Simulation summary

hexagonal CaO₃Pd (P6₃22) / r2SCAN meta-GGA (remark: doubtful) / average electron effective mass 2.07 m_0
rhombohedral AgBC₄NP₃ (R3m) / MVS (remark: doubtful) / average electron effective mass 2.04 m_0
tetragonal FrHgLiSe₂ (I4̄m2) / r2SCAN meta-GGA / average electron effective mass 0.15 m_0
monoclinic Bi₂Ti₂O₇ (bismuth pyrotitanate) (C2/m) / DFT (PBEsol) / average electron effective mass 0.74 m_0